Formula	Space group	System	Theory	Remark	Result
Pd8SeZn2	No. 123	-	HSEsol	-	density of states N(E) averaged over approximately EF ± 0.4 eV 0.407 states/eV per atom
CN3Zr4	No. 2	-	HSE06	-	density of states N(E) averaged over approximately EF ± 0.4 eV 0.245 states/eV per atom
La5Sb6Y	No. 12	(010) surface, 20.4 Å thick	r2SCAN	-	specific surface energy 1.01 J m-2
Ga3In3SSe5	-	atomically thin sheet	BEEF-vdW	-	ionisation energy 6.09 eV
AgScTe2	No. 113	(001) surface, 18.2 Å thick	HSE06	-	E_vac − E_CBM 4.03 eV
Bi2In5Te	No. 42	neutral Bi_Te center, 32-atom supercell, referenced to the pure elements	MS0	doubtful: it includes the strain energy of another functional's geometry	defect formation enthalpy ΔHf 0.44 eV
TaMoReSe6	-	As substituting for Se (next to 1 Mo and 2 Re) in a sheet, 1 in 18	HSE06	doubtful	ionisation energy 5.66 eV
Ge2YZn2	No. 63	(110) surface, 7.8 Å thick	PBEsol	-	work function 4.14 eV
Bi3Ca9N2	No. 164	-	r2SCAN	-	density of states N(E) averaged over approximately EF ± 0.4 eV 0.373 states/eV per atom
Ga3In2P2Sb3	No. 8	(010) surface, 6.4 Å thick	r2SCAN	-	ionisation energy 5.11 eV
AlPd4Sr2Zn3	No. 115	In_Al center, on 1 of 4 sublattice sites	PBEsol	-	ΔE_sub 0.33 eV
V6MnCo	P4/mmm	Ni substituting for Co, 1 in 4	r2SCAN	-	lattice constant a 4.112 angstrom; unit cell dimension c 5.802 angstrom; average bond length at the dopant site (8 nearest neighbors) 2.545 angstrom; change in average atomic volume 0.247 %